Simulation summary

Q: What does PBEsol give for rhombohedral Al4AsP3 [R3m] (at the lattice parameters of Ga4P3As)?
A: The hole effective mass mh* harmonically averaged over directions is 0.342 m0.

Task: estimate the PBEsol result for orthorhombic InN3W [Pmc21].
Answer: hole effective mass mh* harmonically averaged over directions 0.645 m0 and median optical transition energy 3.655 eV

Q: What does PBEsol give for tetragonal Ag2GeNiSe4 [I-4] (magnetic moments reversed on every other (001) plane)?
A: The average volume per atom is 23.0 A^3/atom.

Task: estimate the PBEsol result for monoclinic Cr2O8Ti3 [C2/m].
Answer: average volume per atom 10.1 A^3/atom

Task: estimate the r2SCAN result for orthorhombic Co2Fe3NiPt6 [Amm2] (at 4.5 GPa).
Answer: mean density of states in a window of roughly ±0.4 eV centred on EF 0.682 states/eV per atom, spin polarization ratio near the Fermi energy -53.75 % and largest atomic spin magnetic moment 3.263 Bohr magnetons

Q: What does PBEsol give for monoclinic indium pyrosilicate [P21/m] (under uniaxial strain of +1.5% in the [100] direction)?
A: The electron band mass is 0.32 m0.

Q: What does HSE06 give for LiBa2RuO6 [Fm-3m]?
A: The E_form is -1.77 eV per atom.

Task: estimate the PBEsol result for orthorhombic Cu2O5Sr2 [Pbam] (under uniaxial strain of -1.2% in the [100] direction).
Answer: mean density of states in a window of roughly ±0.4 eV centred on EF 0.565 states/eV per atom, E_strain 0.747 meV atom⁻¹ and uniaxial stress σ (positive in tension) -1.643 GPa

Q: What does rVV10 give for triclinic C17H10N5O8Se4 [P-1] (at the lattice parameters of C17H10N5O8S4)?
A: The calculated Eg^dir is 0.843 eV.

Task: estimate the r2SCAN result for cubic AsTe [Fm-3m] (+3.6% shear deformation between [001] and [110]) (remark: doubtful: the k-mesh, or the interpolation on it, may be too coarse).
Answer: E_strain 0.728 meV atom⁻¹ and τ 0.347 GPa

Task: estimate the HSE06+D3 result for monoclinic C8H2Cl4O4 [C2/m] (at 1.5 GPa).
Answer: calculated band gap 4.46 eV

Q: What does r2SCAN give for C4H12Cl2CoN20 [P4nc] (at 4 GPa)?
A: The volume change is -12.00 %.

Task: estimate the PBEsol result for WIr5Al4 [P4/mmm].
Answer: mean density of states in a window of roughly ±0.2 eV centred on EF 0.292 states/eV per atom

Q: What does r2SCAN-L give for MoPd3Si2 [P4/mmm]?
A: The calculated band gap is 0.00 eV.

Task: estimate the r2SCAN+D3(BJ) result for orthorhombic BaBi4Cu2 [Cmmm] (-0.8% (010) biaxial strain).
Answer: maximum distance from Cu to its first-shell neighbors 2.539 Å and out-of-plane strain ε⊥ for the (010) orientation 0.771 %

Q: What does PBEsol give for tetragonal CaGe4LaRh4 [P4/mmm]?
A: The average volume per atom is 17.9 A^3/atom.

Task: estimate the PBEsol+DMFT result for monoclinic Mg2MoN3 [C2/c].
Answer: largest long-lived d-shell local moment in the paramagnetic state 0.052 Bohr magnetons, largest instantaneous d-shell magnetic moment 1.672 Bohr magnetons and quasiparticle mass enhancement 1.110

Task: estimate the MACE-MPA-0 (machine-learned potential) result for cubic Mg2S4Sn [Fd-3m].
Answer: E_form -0.95 eV per atom

Q: What does PBEsol+DMFT give for tetragonal iron hemiboride [I4/mcm] (+2.4% (001) biaxial strain)?
A: The largest long-lived d-shell local moment in the paramagnetic state is 0.996 Bohr magnetons, the largest instantaneous d-shell magnetic moment is 1.989 Bohr magnetons and the quasiparticle mass enhancement is 2.352.

Q: What does PBEsol give for orthorhombic Co2MnNi4Pt [Fmm2]?
A: The average volume per atom is 11.3 A^3/atom.

Q: What does PBEsol give for tetragonal Co8Ta2TiW [P-4m2]?
A: The calculated band gap is 0.00 eV.

Q: What does MACE-MPA-0 (machine-learned potential) give for orthorhombic CoFePd [Imm2]?
A: The arithmetic mean of the Voigt and Reuss shear moduli is 45.27 GPa, the E_Hill is 124.0 GPa, the νH is 0.369, the isotropic aggregate VP is 4.834 km/s, the shear sound speed (polycrystalline) is 2.202 km/s and the elastic-constant Debye temperature TD is 313.4 K.

Task: estimate the PET-OMat-S (machine-learned potential) result for hexagonal lithium cobalt dioxide [P63/mmc].
Answer: elastic constant C11 318.2 GPa, elastic constant C12 87.24 GPa, elastic constant C13 58.39 GPa, elastic constant C33 251.1 GPa and elastic constant C44 -10.17 GPa

Q: What does GFN1-xTB (tight binding) give for HfSi5N8 [I-4] (+1% biaxial strain in the (001) plane)?
A: The average volume per atom is 11.1 A^3/atom.